Simulation summary

Calculations on CaMg3H4As4 (space group P2) with r²SCAN (remark: doubtful: it relaxed to a cell whose proportions differ from the given one's by over 8%) yield an E_form of -0.4 eV per atom.

With WC, we obtain for Zr2Pt2PbSi (space group R3m) (remark: doubtful: it includes the strain energy of another functional's geometry) an E_form of -0.9 eV per atom.